Simulation summary

RPBE//rev-vdW-DF2 gives H2O(a) → OH(a) + H(a) on Si-terminated t-MoSi2(112) predosed to a coverage of 14.5 O atoms/nm² (cell cross-section 1.24 nm^2) (remark: not checked against measurements; the surface itself rearranges; the layer rearranges into a lower form than its reference; the layer has a lower arrangement that the search missed; may include a further rebuilding of the surface) an energy of reaction with all species adsorbed separately of -0.36 eV.